Simulation summary

When tetragonal Ca2PtH4 in #139 is calculated with r2SCAN meta-GGA, the me* is 0.18 m_e.
We ran r2SCAN meta-GGA on MgCd2Zn2S5 in R3m and found that its me* is 0.20 m_e.
When Ag3NbS2Te2 in C2 is calculated with DFT (PBEsol) (remark: doubtful: the gap is so narrow that the bands may be inverted), the me* is 0.58 m_e.
We ran DFT (PBEsol) on rhombohedral RbCd2BO3Cl2 in #155 and found that its me* is 0.51 m_e.
When rhombohedral AuRhO2 in #166 is calculated with r2SCAN meta-GGA, the me* is 0.54 m_e.
We ran r2SCAN meta-GGA on Cd5HgZn2Te8 in P3m1 and found that its me* is 0.08 m_e.
When monoclinic As2SO6 in #15 is calculated with DFT (PBEsol), the me* is 1.75 m_e.
We ran r2SCAN meta-GGA on orthorhombic Sr3GeO in #74 and found that its me* is 0.14 m_e.
When rhombohedral TiGe3C4 in #160 is calculated with DFT (PBEsol), the me* is 0.70 m_e.
We ran TASK on hexagonal YHAt2 in #194 and found that its me* is 0.76 m_e.
We ran sX-LDA on tetragonal Rb2PdH2 in #139 and found that its me* is 0.34 m_e.
We ran DFT (PBEsol) on monoclinic ScSbO4 in #13 and found that its me* is 0.49 m_e.